[r2SCAN+rVV10] tetragonal NbVO₄ [I4₁md, #109]: magnetization M = 0.33 μB/atom
[PBE] orthorhombic Co₅Fe₃ [Amm2, #38]: magnetization M = 1.89 μB/atom
[LDA] Ag₃Mg, slab cut parallel to the (111) plane, about 7 Å thick, with Ti for the outermost Mg: magnetization M = 0.30 μB/atom
[PBEsol] L12 FeNi3 [Pm-3m], (111) surface, 4.0 Å film: magnetization M = 1.17 μB/atom
[PBEsol] L10 FeNi [P4/mmm], (110) surface, 5.2 Å film: magnetization M = 1.72 μB/atom
[HSE06+D3(BJ)-ATM] VSc₂N₃, slab cut parallel to the (10-10) plane, about 8 Å thick ({211} on the underlying cubic axes), with In for the outermost Sc: magnetization M = 0.12 μB/atom
[PBE] rhombohedral Ni₂PtCo₂(11-20) slab [R3m, #160], 6.4 Å film: magnetization M = 1.09 μB/atom
[revPBE] cubic PtVSi [F-43m, #216]: magnetization M = 0.33 μB/atom